DFT results

Calculations on the surface step CH2CO* + O* → CHCO* + OH* on the (110) face of molybdenum with harmonic transition-state theory on r²SCAN+rVV10//rev-vdW-DF2 (remark: the same calculation in rev-vdW-DF2 missed its lab check on barriers) yield a log10 of the forward rate constant in site⁻¹ s⁻¹ at 200 °C and unit coverages of -1.1, a log10 of the forward rate constant in site⁻¹ s⁻¹ at 300 °C and unit coverages of 1.4, a log10 of the forward rate constant in site⁻¹ s⁻¹ at 400 °C and unit coverages of 3.2 and a common logarithm of the rate constant of the back reaction in s⁻¹ per site, at 300 °C and unit coverages of 5.5. With harmonic transition-state theory on rev-vdW-DF2, we obtain for CNH_ad → CN_ad + H_ad on Al-terminated γ-TiAl (110) (remark: this method missed its lab check on barriers) a log10 of the forward rate coefficient in s⁻¹ at 200 °C of 4.6, a log10 of the forward rate coefficient in s⁻¹ at 300 °C of 6.1, a log10 of the forward rate coefficient in s⁻¹ at 400 °C of 7.2 and a common logarithm of the rate constant of the back reaction in s⁻¹ per site, at 300 °C and unit coverages of 1.4. With harmonic transition-state theory on r²SCAN+rVV10//rev-vdW-DF2, we obtain for the reaction AlHCl2* → AlCl2* + H* on Ru(0001) (remark: the same calculation in rev-vdW-DF2 missed its lab check on barriers) a log10 of the forward rate coefficient in s⁻¹ at 200 °C of 12.7, a log10 of the forward rate coefficient in s⁻¹ at 300 °C of 12.8, a log10 of the forward rate coefficient in s⁻¹ at 400 °C of 13.0, a common logarithm of the rate constant of the back reaction in s⁻¹ per site, at 300 °C and unit coverages of 13.1 and a base-10 logarithm of the reactive sticking coefficient at 300 °C of 0.0. Calculations on the formation of Rh* and F* from RhF* on the Rh(111) surface with Si preadsorbed at an areal density of 15.9 nm⁻² (1.01 nm² surface supercell) with harmonic transition-state theory on rev-vdW-DF2 (remark: this method missed its lab check on clean surfaces' barriers) yield a log10 of the forward rate coefficient in s⁻¹ at 200 °C of 10.0, a log10 of the forward rate coefficient in s⁻¹ at 300 °C of 10.4, a log10 of the forward rate coefficient in s⁻¹ at 400 °C of 10.7 and a common logarithm of the rate constant of the back reaction in s⁻¹ per site, at 300 °C and unit coverages of 5.4. Calculations on the reaction SiO* → O* + Si* on Si-terminated hexagonal MoSi2(10-11) with harmonic transition-state theory on optB88-vdW//rev-vdW-DF2 (remark: the same calculation in rev-vdW-DF2 missed its lab check on barriers) yield a log10 of the forward rate coefficient in s⁻¹ at 200 °C of 7.8, a log10 of the forward rate coefficient in s⁻¹ at 300 °C of 8.7, a log10 of the forward rate coefficient in s⁻¹ at 400 °C of 9.3, a common logarithm of the rate constant of the back reaction in s⁻¹ per site, at 300 °C and unit coverages of 7.5 and a base-10 logarithm of the reactive sticking coefficient at 300 °C of 0.0. Calculations on the reaction Si(CH3)3(OC(CH3)(CHC(CH3)(O)))* → acac* + Si(CH3)3* on Ir(111) (acac: acetylacetonate) with harmonic transition-state theory on rev-vdW-DF2 (remark: this method missed its lab check on barriers) yield a log10 of the forward rate coefficient in s⁻¹ at 200 °C of -0.4, a log10 of the forward rate coefficient in s⁻¹ at 300 °C of 1.9, a log10 of the forward rate coefficient in s⁻¹ at 400 °C of 3.5, a common logarithm of the rate constant of the back reaction in s⁻¹ per site, at 300 °C and unit coverages of 1.0 and a base-10 logarithm of the reactive sticking coefficient at 300 °C of -0.3. Calculations on the reaction Ti(HN(CH3)2)(NH2)(Cp)* → Ti(NH2)(Cp)* + HN(CH3)2* on N/Ti-terminated TiN(100) with harmonic transition-state theory on r²SCAN+rVV10//rev-vdW-DF2 (remark: the same calculation in rev-vdW-DF2 missed its lab check on barriers) yield a log10 of the forward rate coefficient in s⁻¹ at 200 °C of 11.1, a log10 of the forward rate coefficient in s⁻¹ at 300 °C of 11.6, a log10 of the forward rate coefficient in s⁻¹ at 400 °C of 11.9 and a common logarithm of the rate constant of the back reaction in s⁻¹ per site, at 300 °C and unit coverages of 7.2. Calculations on the dissociation step *CH2N(CH2)CH2C(CH2)O → *CH2C(CH2)O + *CH2NCH2 on the (111) facet of Cu with harmonic transition-state theory on optB88-vdW//rev-vdW-DF2 (remark: the same calculation in rev-vdW-DF2 missed its lab check on barriers) yield a log10 of the forward rate coefficient in s⁻¹ at 200 °C of 4.0, a log10 of the forward rate coefficient in s⁻¹ at 300 °C of 5.6, a log10 of the forward rate coefficient in s⁻¹ at 400 °C of 6.8 and a common logarithm of the rate constant of the back reaction in s⁻¹ per site, at 300 °C and unit coverages of 4.5. Calculations on the reaction SiBr2CH3* → SiBrCH3* + Br* on Si-terminated C54-TiSi2(111) with harmonic transition-state theory on r²SCAN+rVV10//rev-vdW-DF2 (remark: the same calculation in rev-vdW-DF2 missed its lab check on barriers) yield a log10 of the forward rate coefficient in s⁻¹ at 200 °C of 11.6, a log10 of the forward rate coefficient in s⁻¹ at 300 °C of 11.8, a log10 of the forward rate coefficient in s⁻¹ at 400 °C of 11.9 and a common logarithm of the rate constant of the back reaction in s⁻¹ per site, at 300 °C and unit coverages of 10.5. Calculations on Mo(NH2)(CO)2* decomposition to Mo(NH)(CO)2* + H* over Mo/N-terminated β-Mo2N(001) with harmonic transition-state theory on RPBE//rev-vdW-DF2 (remark: the surface itself rearranges) yield a log10 of the forward rate coefficient in s⁻¹ at 200 °C of -10.8, a log10 of the forward rate coefficient in s⁻¹ at 300 °C of -6.7 and a log10 of the forward rate coefficient in s⁻¹ at 400 °C of -3.8. With harmonic transition-state theory on r²SCAN+rVV10//rev-vdW-DF2, we obtain for the reaction CHCHC* → CHC* + CH* on Al-terminated RuAl(100) (remark: the same calculation in rev-vdW-DF2 missed its lab check on barriers) a log10 of the forward rate coefficient in s⁻¹ at 200 °C of -3.2, a log10 of the forward rate coefficient in s⁻¹ at 300 °C of -0.2, a log10 of the forward rate coefficient in s⁻¹ at 400 °C of 1.9 and a common logarithm of the rate constant of the back reaction in s⁻¹ per site, at 300 °C and unit coverages of 7.0. With harmonic transition-state theory on rev-vdW-DF2, we obtain for Ni–CH2CHCH bond cleavage in adsorbed Ni(CH2CHCH), giving Ni* + CH2CHCH*, on Ni/Si-terminated NiSi(111) (remark: this method missed its lab check on barriers; the saddle has no imaginary mode on a rigid slab) a log10 of the forward rate coefficient in s⁻¹ at 200 °C of 5.5, a log10 of the forward rate coefficient in s⁻¹ at 300 °C of 6.8, a log10 of the forward rate coefficient in s⁻¹ at 400 °C of 7.6 and a common logarithm of the rate constant of the back reaction in s⁻¹ per site, at 300 °C and unit coverages of 6.3. With harmonic transition-state theory on optB88-vdW//rev-vdW-DF2, we obtain for the reaction Ti(CH3)CpCl2* + H* → TiCpCl2* + CH4* on Al-terminated Al3Ti(110) (remark: the same calculation in rev-vdW-DF2 missed its lab check on barriers; the barrier may be far too high, as the path may not begin at the reactant's lowest pose) a log10 of the forward rate constant in site⁻¹ s⁻¹ at 200 °C and unit coverages of 2.7, a log10 of the forward rate constant in site⁻¹ s⁻¹ at 300 °C and unit coverages of 4.6, a log10 of the forward rate constant in site⁻¹ s⁻¹ at 400 °C and unit coverages of 5.9 and a common logarithm of the rate constant of the back reaction in s⁻¹ per site, at 300 °C and unit coverages of -7.4. Calculations on the RhF2 + H → RhF + HF reaction with all species adsorbed on Al/Rh-terminated RhAl(110) with harmonic transition-state theory on rev-vdW-DF2 (remark: this method missed its lab check on barriers; only an estimate, as no saddle converged; further bonds break past the saddle) yield a log10 of the forward rate constant in site⁻¹ s⁻¹ at 200 °C and unit coverages of -1.1, a log10 of the forward rate constant in site⁻¹ s⁻¹ at 300 °C and unit coverages of 1.6, a log10 of the forward rate constant in site⁻¹ s⁻¹ at 400 °C and unit coverages of 3.5 and a common logarithm of the rate constant of the back reaction in s⁻¹ per site, at 300 °C and unit coverages of 10.4.